Calculated properties

compound  symmetry  case  method  remark  surface energy σ [J/m2]
TlRuF$_6$  R$\bar{3}$m  (11$\bar{2}$0) slab, 11.5 Å film  HSE06  doubtful: it includes the strain energy of another functional's geometry  0.0